{"formula": "PtLaC2", "sg": "Amm2, orthorhombic", "xc": "PET-OMat-S (machine-learned potential)", "polycrystalline shear modulus in the Voigt-Reuss-Hill approximation [GPa]": 63.61, "polycrystalline Young's modulus (Hill) [GPa]": 164.9, "Poisson's ratio (Hill)": 0.297, "longitudinal wave velocity of the polycrystalline aggregate [km s⁻¹]": 4.804, "vt (polycrystal) [km s⁻¹]": 2.583, "ΘD (elastic) [K]": 343.7}
{"formula": "TiIrPtNi", "sg": "Pmmm", "xc": "r2SCAN", "frequency of the lowest Γ-point optical mode (negative values denote imaginary frequencies) [1/cm]": 112.8}
{"formula": "InLi5O4", "sg": "P2/m, monoclinic", "xc": "M06-2X", "calculated band gap Eg [eV]": 8.41}
{"formula": "W3Nb", "sg": "P4/mmm, tetragonal", "xc": "TM", "DOS within ~0.4 eV of EF [states/eV per atom]": 0.403}
{"formula": "MgCu2ZrTe4", "sg": "I-42m", "xc": "optB88-vdW", "remark": "doubtful: it includes the strain energy of another functional's geometry", "heat of formation [eV per atom]": -0.45}
{"formula": "Ni5GaAs", "sg": "P4/mmm", "xc": "SevenNet-l3i5 (machine-learned potential)", "incompressibility [GPa]": 166}
{"formula": "ZrKCsF6", "sg": "P312, trigonal", "xc": "rev-vdW-DF2", "heat of formation [eV per atom]": -3.46}
{"formula": "YIn2AlN4", "sg": "Cmmm", "xc": "r2SCAN", "frequency of the lowest Γ-point optical mode (negative values denote imaginary frequencies) [1/cm]": 67.18}